Computed values

formula & method & remark & κ_min (Cahill-Pohl, 300 K) [W/(m K)] & Cahill–Pohl κ_min in the high-temperature limit [W/(m K)] & longitudinal sound velocity [km/s] & shear wave velocity [km/s] \\
\hline
amorphous Hf57Al43 oxynitride with 22% N & r2SCAN+rVV10 & a learned potential made the glass & 1.0 & 1.2 & 5.36 & 2.85 \\
a-Si:H (10 at.% H, 2.199 g/cm3) & r2SCAN+rVV10 & a learned potential made the glass & 1.0 & 1.2 & 7.33 & 4.28 \\